Simulation summary

Q: What does transition-state theory on optB88-vdW//r²SCAN+rVV10 (no better than guessing on published processes) give for the initial uptake of tetrakis(dimethylamido)hafnium after the inhibitor bis(dimethylamino)dimethylsilane (100 Pa; a layer with a one-molecule gap in each cell wherever it stays, which leaves SiOCH with none) on uncovered W(110) compared with a SiOCH surrogate, methylated amorphous SiO₂ carrying 2.8 Si-bound CH₃ and 1.4 OH per nm² (precursor supplied at 10 Pa) (remark: r2SCAN+rVV10 missed its lab check on sticking probabilities; first steps on ideal surfaces, not a film's selectivity; one patch of a glass that a learned potential made; the slab may have a lower form; this approach missed its lab check on selectivity; uptake on SiOCH may be too high; uptake on W(110) may be too high)?
A: The log10 of the uptake rate on W(110) over that on SiOCH (150 °C) is 0.0, the log10 of the uptake rate on W(110) over that on SiOCH (250 °C) is 0.0 and the log10 of the uptake rate on W(110) over that on SiOCH (350 °C) is 0.0.